Calculations on Sc2CO [R-3m] (temperature: 300, bands: hse06, doping: 19) with Boltzmann transport at a constant relaxation time (r2SCAN's bands fitted to HSE06's, with spin-orbit coupling) yield a CRTA Seebeck coefficient α at room temperature for 10¹⁹ cm⁻³ electron doping of -259 μV/K, an electron inertial (conductivity) effective mass at room temperature for n = 10¹⁹ cm⁻³ of 0.26 mₑ, a N_v*K* for 10¹⁹ electrons/cm³ at room temperature of 4.7, a maximum n-type power factor at room temperature (τ = 10 fs) of 10.1 μW/(cm K²), a peak thermoelectric power factor (PF) for electrons along the most favorable axis at room temperature with a constant relaxation time of 10 fs of 10.8 μW/(cm K²) and an n-type PF_best/PF_worst at room temperature and the optimal doping for the best axis of 1.2.

With Boltzmann transport at a constant relaxation time (r2SCAN's bands fitted to HSE06's, with spin-orbit coupling), we obtain for the calcium tin selenide CaSnSe2 [I41/amd] (temperature: 300, bands: hse06, doping: 19) a CRTA Seebeck coefficient α at room temperature for 10¹⁹ cm⁻³ electron doping of -273 μV/K, an electron inertial (conductivity) effective mass at room temperature for n = 10¹⁹ cm⁻³ of 0.24 mₑ, a N_v*K* for 10¹⁹ electrons/cm³ at room temperature of 6.2, a maximum n-type power factor at room temperature (τ = 10 fs) of 13.6 μW/(cm K²), a peak thermoelectric power factor (PF) for electrons along the most favorable axis at room temperature with a constant relaxation time of 10 fs of 20.1 μW/(cm K²) and an n-type PF_best/PF_worst at room temperature and the optimal doping for the best axis of 25.6.

With Boltzmann transport at a constant relaxation time (r2SCAN's bands fitted to HSE06's, with spin-orbit coupling), we obtain for K4CdGa12Sb6P4 [I-43m] (temperature: 300, bands: hse06, doping: 19) a CRTA Seebeck coefficient α at room temperature for 10¹⁹ cm⁻³ electron doping of -282 μV/K, an electron inertial (conductivity) effective mass at room temperature for n = 10¹⁹ cm⁻³ of 0.28 mₑ, a N_v*K* for 10¹⁹ electrons/cm³ at room temperature of 5.6, a maximum n-type power factor at room temperature (τ = 10 fs) of 11.0 μW/(cm K²), a peak thermoelectric power factor (PF) for electrons along the most favorable axis at room temperature with a constant relaxation time of 10 fs of 11.0 μW/(cm K²) and an n-type PF_best/PF_worst at room temperature and the optimal doping for the best axis of 1.0.

With Boltzmann transport at a constant relaxation time (r2SCAN's bands fitted to HSE06's, with spin-orbit coupling), we obtain for Mg5ZnSb4 [P3m1] (temperature: 300, bands: hse06, doping: 19) a CRTA Seebeck coefficient α at room temperature for 10¹⁹ cm⁻³ electron doping of -255 μV/K, an electron inertial (conductivity) effective mass at room temperature for n = 10¹⁹ cm⁻³ of 0.19 mₑ, a N_v*K* for 10¹⁹ electrons/cm³ at room temperature of 7.2, a maximum n-type power factor at room temperature (τ = 10 fs) of 13.1 μW/(cm K²), a peak thermoelectric power factor (PF) for electrons along the most favorable axis at room temperature with a constant relaxation time of 10 fs of 15.0 μW/(cm K²) and an n-type PF_best/PF_worst at room temperature and the optimal doping for the best axis of 1.6.

Calculations on Y2TeSe2 [Immm] (temperature: 300, bands: hse06, doping: 19) with Boltzmann transport at a constant relaxation time (r2SCAN's bands fitted to HSE06's, with spin-orbit coupling) yield a CRTA Seebeck coefficient α at room temperature for 10¹⁹ cm⁻³ electron doping of -245 μV/K, an electron inertial (conductivity) effective mass at room temperature for n = 10¹⁹ cm⁻³ of 0.38 mₑ, a N_v*K* for 10¹⁹ electrons/cm³ at room temperature of 2.2, a maximum n-type power factor at room temperature (τ = 10 fs) of 14.3 μW/(cm K²), a peak thermoelectric power factor (PF) for electrons along the most favorable axis at room temperature with a constant relaxation time of 10 fs of 15.5 μW/(cm K²) and an n-type PF_best/PF_worst at room temperature and the optimal doping for the best axis of 1.3.